First-principles data

| Compound | Case | Method | Remark | Transition-state energy (relative to the separated reactants) [eV] | Activation barrier (from the adsorbed state) [eV] | Reaction energy (from the separated reactants to the adsorbed products) [eV] |
|---|---|---|---|---|---|---|
| amorphous HfO2 with 6.7 OH per nm² | reaction Hf(NMe2)4 → HfC8H24N4(H)* (in which the surface's O-H bond parts, with what it took from the surface in brackets; Hf(NMe2)4 = tetrakis(dimethylamido)hafnium) at a full inhibitor layer of p-toluidine (bound by toluidine + OH* → C7H8N* + H2O; 4.2 per nm²), less one molecule per cell,, 1.19 nm² cell | rev-vdW-DF2//r²SCAN+rVV10 | not checked against measurements; one patch of a glass that a learned potential made | -0.04 | 0.70 | -0.71 |